Simulation summary

| compound | symmetry | method | remark | top zone-centre optical mode [cm-1] |
|---|---|---|---|---|
| Cd2MgSe3 | Imm2 | PET-OMat-S (machine-learned potential) | without LO-TO splitting | 267 |
| In2Al4N3As3 | P3m1 | DFT-r2SCAN | without LO-TO splitting | 728 |